- M-type yttrium tantalate, substitutional vanadium on the tantalum site, 1 out of 4: r2SCAN meta-GGA (remark: doubtful: two programs disagree under PBEsol) substitution energy 2.02 eV
- Ca5ZnO6 (space group C2/m), substitutional mercury on the zinc site (Hg_Zn), 1 out of 4: r2SCAN meta-GGA substitution energy 1.93 eV
- Sr2LaTaO6 (space group P21/c), Sc substituting for La, 1 in 4: HSE06 hybrid DFT (remark: doubtful: it includes the strain energy of another functional's geometry) substitution energy -0.68 eV
- orthorhombic beryllium silicon nitride, substitutional platinum on the beryllium site (Pt_Be), 1 out of 8: r2SCAN meta-GGA substitution energy 7.82 eV
- Sr2ZnSb2 (space group Ibam), substitutional tin on the antimony site (Sn_Sb), 1 out of 12: optB88-vdW (remark: doubtful: it includes the strain energy of another functional's geometry) substitution energy 1.21 eV
- HgZn5S4Se2 (space group P1), substitutional cadmium on the zinc site (Cd_Zn) (site 1 of 5), 1 out of 10: HSE06 hybrid DFT (remark: doubtful: it includes the strain energy of another functional's geometry) substitution energy 0.41 eV
- Mg2CuGaSe4 (space group I-42m), substitutional arsenic on the selenium site (As_Se), 1 out of 20: HSE06 hybrid DFT substitution energy 2.24 eV
- beta-lead dioxide (space group P42/mnm), substitutional aluminum on the lead site (Al_Pb), 1 out of 8: optB88-vdW substitution energy -3.89 eV
- CaFeCoC2 (space group I-4m2), substitutional zirconium on the calcium site (Zr_Ca), 1 out of 5: DFT (PBEsol) substitution energy 0.42 eV
- Si4GeSn3 (space group Pmm2), substitutional cobalt on the silicon site (Co_Si) (site 3 of 3), 1 out of 16: r2SCAN+rVV10 substitution energy 1.03 eV
- MgCu2SiS4 (space group Pmn21), substitutional hafnium on the copper site (Hf_Cu), 1 out of 8: r2SCAN meta-GGA substitution energy 1.69 eV
- Mg3CdS4 (space group P-43m), substitutional tellurium on the sulfur site (Te_S), 1 out of 16: PET-OMAD-S (machine-learned potential) substitution energy 1.28 eV